Ba4Mg(CN2)4F2 (P21/c), electrons; HSE06+SOC; (PF/τ)_max (300 K) 7.3 ×10¹⁰ W/(m K² s); (PF/τ)_max (600 K) 12 ×10¹⁰ W/(m K² s); (PF/τ)_max (900 K) 14 ×10¹⁰ W/(m K² s)